compound; space group; method; remark; maximum zone-center phonon frequency (no LO-TO splitting) [1/cm]
ZrSnO4; Cmmm, No. 65; r2SCAN meta-GGA; without LO-TO splitting; 766